Calculations on sulfur at the nitrogen position in wurtzite aluminum nitride (charge +1, atom: Al with 3 N at 1.85 Å and 1 S at 2.26 Å, 2.3 Å from the defect) with PBEsol ΔSCF on r2SCAN geometries (remark: such values missed their lab check, which had only other elements) yield a core-level Al 2p binding-energy shift (relative to the perfect crystal) of 0.67 eV. With PBEsol ΔSCF on r2SCAN geometries, we obtain for Au on Al's site in α-Al2O3 (R-3c) (charge +2, atom: Al with 6 O at 1.80 to 2.10 Å, 2.8 Å from the defect) (remark: such values missed their lab check, which had only other elements) a core-level Al 2p binding-energy shift (relative to the perfect crystal) of 1.17 eV. Calculations on an Al atom (bonded to 4 O at 1.73 to 1.80 Å; 2.5 Å from the defect's centre; 4.2 Å into the amorphous Al2O3 from the interface at the N face (000-1) of Al0.25Ga0.75N) at an O vacancy (charge +2; 3.2 Å into the amorphous Al2O3 from the interface at the N face (000-1) of Al0.25Ga0.75N) in a stack of Al2O3/Al0.25Ga0.75N(0001) with r2SCAN ΔSCF on HSE06 geometries (remark: atoms' shifts narrowly missed their lab check; one small model of the interface; the glass has partly ordered; includes a wider rearrangement of the stack; atoms move off their sites; the frozen core made Al's shifts 12% off in test molecules) yield a core-level Al 2p binding-energy shift (relative to the same atom without the defect) of 0.51 eV.